Computed values

When triclinic AlPO2Se2 (P1) is calculated with AM05, the electron band mass is 0.83 m₀.

When orthorhombic Tl2PdF3Br (Amm2) ([001]–[100] shear strain: +4.5%) is calculated with r2SCAN, the electron band mass is 0.94 m₀.